First-principles data

formula & symmetry & system & method & remark & result \\
\hline
Ni-terminated δ-Ni2Si(100) with Ag substituted for one Ni atom 4.4 Å below the surface & - & lattice parameters b < a < c & rev-vdW-DF2 & this method missed its lab check on pure metals; the clean slab may be magnetic & E_f(Ag_Ni) vs. solid Ag and FM bulk Ni 1.65 eV \\
one Au atom on free-standing monolayer 1T-ZrS2 with two S vacancies, one in each face and as close as they can be & - & where it lands, in a periodic sheet of 46 atoms & HSE06+rVV10 on r²SCAN+rVV10 geometries & - & highest occupied molecular orbital (HOMO) energy with respect to the vacuum on the atom's side of the sheet -5.19 eV; E_LUMO vs. vacuum level on the side with the atom -4.89 eV \\
the reaction CHCCH* → CHC* + CH* on Si-terminated PtSi(011) (axes b < a < c) & - & - & RPBE//rev-vdW-DF2 & not checked against measurements; the surface itself rearranges & ΔE_r (each adsorbed species calculated separately) 1.64 eV \\
gas-phase reaction Mg(EtCp)2 + HF → Mg(EtCp)F + EtCpH & - & - & r²SCAN-D4//PBE0-D3(BJ) & not checked against measurements & ΔH_rxn at 298 K -27.4 kJ mol⁻¹ \\
Nb at the Σ13 symmetric tilt grain boundary of bcc Mo with boundary plane (510) and tilt axis [001] & - & substitutional at a Mo site 3.5 Å from the GB plane, one solute per 0.76 nm² & r²SCAN & this method missed its lab check & segregation energy relative to a substitutional site in bulk Mo (negative = favorable segregation) -0.02 eV \\
Cu2O(100) with 5.6 bridging OH per nm² (a model of copper's native oxide) & - & tetrakis(dimethylamido)molybdenum adsorbed, 1.43 nm² cell & transition-state theory on rev-vdW-DF2//r²SCAN+rVV10 & not checked against measurements & Arrhenius activation energy for molecular desorption (250 °C) 0.79 eV; log10 of the first-order rate constant for molecular desorption in s⁻¹ at 150 °C 8.6; log10 of the first-order rate constant for molecular desorption in s⁻¹ at 250 °C 10.5; log10 of the first-order rate constant for molecular desorption in s⁻¹ at 350 °C 11.7; log10 of the first-order rate constant for molecular desorption in s⁻¹ at 450 °C 12.5 \\
a-SiO2 between two Ru(0001) contacts (1.1 extra O/nm²) & - & O atom (bonded to 2 Si at 1.60 to 1.62 Å with an angle of 157°; 3.8 Å into the amorphous SiO2 from the electrode's outer plane) in a stack & LAK ΔSCF on r²SCAN geometries & atoms' shifts narrowly missed their lab check; one small model of the interface; the shift's zero is unsure by a few tenths of an eV & ΔE_B(O 1s) relative to the a-SiO2 average taken 3–5.5 Å from the metal electrode -0.14 eV \\
3C-silicon carbide & No. 216 & oxygen-vacancy pair (O(C)–Vac(Si)), 3C polytype, charge 0, spin 1, about C3v symmetry, nucleus: O with 3 Si at 1.83 Å, part of the defect, 3.46 Å from the atom with the most spin & DD-PBE0 on HSE06 geometries & - & ¹⁷O A_iso 3.92 MHz; anisotropic ¹⁷O hyperfine coupling constant b (A∥ = a + 2b) 0.05 MHz; ¹⁷O quadrupole coupling constant 7.05 MHz; local spin population from Voronoi analysis 0.002 electrons \\
tetragonal tantalum trialuminide (Al3Ta) & No. 139 & random substitution of aluminum by tantalum, D0₂₂ structure, 6.2 defects per 100 lattice sites, i.e. 8% of the Al sublattice & PBEsol & - & r.m.s. atomic displacement √⟨u²⟩ relative to the lattice sites 0.05 Å; largest principal strain against the perfect crystal at equal volume (in any cell, uncertain by up to 2 points) 0.9 % \\
vanadium–lead neutral-atom pair in isolation & - & lowest state found, a positive value means Pb is the positive end of the dipole & scalar-relativistic r²SCAN & - & dipole moment at a separation of 2.2 Å -2.73 D; dipole moment at a separation of 2.4 Å -2.16 D \\
C2H4O2S(aq) ⇌ H⁺(aq) + C2H3O2S⁻(aq) & - & ligand, in any protonation state: thioglycolate & r²SCAN-D4/SMD//B3LYP-D4 with no outer waters and a literature proton hydration energy & the same calculation in ωB97M-V/SMD missed its lab check; the method's mean absolute error on like measurements is 3.4 log units & acidity constant pK_a at 25 °C 6.1 \\
tetragonal Al3Ru2 & No. 139 & F substituting for Ru in an off-center position & r²SCAN & - & relaxation volume in a 245-site supercell 4.3 Å^3; nearest defect atom–Al distance 1.81 Å; displacement of the F defect atom from its site center 1.30 Å; Bader charge of the F defect atom -1.09 e \\
gas-phase reaction Mo(iPr)Cl5 → MoCl5 + iPr & - & - & CCSD(T)//PBE0-D3(BJ) & - & ΔH_diss(298 K) of the bond 82.0 kJ mol⁻¹ \\
Ru(0001), with a quarter layer of O in hcp hollows (2×2) & - & F atom (bonded to B, and to Ru of the surface) of intact adsorbed BF3, coverage 0.99 per nm² & RPBE ΔSCF on r²SCAN+rVV10 geometries & not checked against measurements & F 1s core-level shift (CLS) from F bound to B in gas-phase BF3 after conversion to the vacuum scale by adding the adsorbate-free surface's work function -4.77 eV \\
the reaction cyclo[C(CHCH3)CHCHCHCH]* → cyclo[C(CHCH3)CCHCHCH]* + H* on Ni/Si-terminated NiSi(111) & - & - & r²SCAN+rVV10//rev-vdW-DF2 & the same calculation in rev-vdW-DF2 missed its lab check; the surface itself rearranges & E_TS − E_IS, with the adsorbed reactant as initial state 1.52 eV; apparent activation energy relative to the gas-phase reactant -1.19 eV \\
Ti-doped layered hexagonal Zn0.67Mg0.33O with charge-compensating cation vacancies (Ti on 2.08%, vacancies on 2.08% of cation sites), layers held flat & - & σ = 0, single SQS configuration, Zn30Mg16TiO48 & r²SCAN+rVV10 & not checked against measurements & relative energy with respect to the wurtzite phase 16.0 meV per formula unit \\
gas-phase reaction In(acac)3 + NH3 → In(NH2)(acac)2 + Hacac & - & acac: acetylacetonato & transition-state theory on ωB97M(2)//ωB97M-V & not checked against measurements; the saddle lies below the separated products; the barrier from the reactants' complex may be much higher & log10(k_obs/s⁻¹) under pseudo-first-order conditions, 100 Pa co-reactant, 200 °C -7.2; log10(k_obs/s⁻¹) under pseudo-first-order conditions, 100 Pa co-reactant, 300 °C -5.5; log10(k_obs/s⁻¹) under pseudo-first-order conditions, 100 Pa co-reactant, 400 °C -4.3 \\
AlN(10-10) with NH2 and H coadsorbed one per site on all first-layer Al and N atoms respectively & - & band of the C-H stretch of CH3 bonded to N (the highest in wavenumber of 3 such; 3 modes per cell) at the reacting site after the step N-H* + Hf(NMe2)4 → N-Hf(NMe2)3* + HNMe2, slab model with a cell area of 0.9 nm² & PBEsol & the product may have lower forms & ⟨d⟩ of the stretching bonds 1.103 Å \\
adsorbed NH3 + adsorbed Br → adsorbed NH2 + adsorbed HBr on Al-terminated Al3Ti(110) & - & - & harmonic transition-state theory on rev-vdW-DF2 & this method missed its lab check on barriers; a lower path, on which other bonds change too, may exist; a lower minimum lies just before the saddle & base-10 logarithm of the per-site forward rate constant in s⁻¹ at 200 °C and unit coverages -1.7; base-10 logarithm of the per-site forward rate constant in s⁻¹ at 300 °C and unit coverages 0.6; base-10 logarithm of the per-site forward rate constant in s⁻¹ at 400 °C and unit coverages 2.3 \\
single H trapped at an O vacancy in amorphous Ga–Zn–O with an Ga:Zn cation ratio of 1:2 & - & H bound to Ga/Zn at 1.73/1.82 Å, q = +1, no O closer to H than the one at 2.55 Å & r²SCAN & a learned potential made the glass; this method's wavenumbers just missed their lab check & wavenumber of the stiffest harmonic H mode 1348 cm-1; Q_B(H) -0.48 e \\
Mo54Si36O10 (amorphous) & - & quenched from the melt, no thermal motion & r²SCAN + Kubo-Greenwood on PBEsol geometries & this method missed its lab check on glasses; a learned potential made the glass & ρ(T → 0) 198 micro-ohm cm \\
hydroxyl-covered monoclinic HfO2(-111) with OH densities of 2.3 nm⁻² (terminal) and 2.3 nm⁻² (bridging) & - & C atom (in C6H16HfN2; bonded to 2 H, N and C; C-N 1.49 Å, C-C 1.53 Å) of the adsorbed product of the step O-H* + O-Hf(NEtMe)3* → (O)2Hf(NEtMe)2* + HNEtMe (earlier: Hf(NEtMe)4 binds at O-H and loses NEtMe as HNEtMe), adsorbate coverage of 0.76 per nm² & PBEsol ΔSCF on r²SCAN+rVV10 geometries & not checked against measurements; the product may have lower forms & C 1s BE shift from C with 2 H, N and C as bonded neighbors in TEMAH vapor -0.95 eV \\
SiH3(NiPr2) on amorphous Si3N4 (4.3 NH2 and 4.3 NH per nm²) & - & coverage 0.86 × 10¹⁴ cm⁻², molecular state & rev-vdW-DF2//r²SCAN+rVV10 & not checked against measurements; one small patch, and a learned potential made the glass; the surface is metastable, as it has a lower form & energy of adsorption, negative when adsorption is favorable -0.59 eV \\
cubic cobalt aluminide (CoAl) & No. 221 & freestanding 1-nm-thick (110)-oriented thin film, 5 atomic layers thick, [1-10] transport direction, T = 300 K & RPBE on rescaled PBEsol geometries & not checked against measurements & ballistic Landauer conductance per unit width at μ − E_F = -0.2 eV 7.79 G₀/nm; ballistic Landauer conductance per unit width at μ − E_F = -0.1 eV 7.72 G₀/nm; ballistic Landauer conductance per unit width at μ − E_F = +0.1 eV 5.81 G₀/nm; ballistic Landauer conductance per unit width at μ − E_F = +0.2 eV 7.65 G₀/nm \\